Computed values

Compound	Space group	Case	Method	net magnetic moment μ [μ_B/atom]
rhombohedral AuNiPd2(11-20) slab	R-3m, No. 166	thickness t = 4.1 Å	r2SCAN+rVV10	0.41
hexagonal PbHgEu(10-10) slab	P63mc, No. 186	thickness t = 4.3 Å	HSEsol	2.43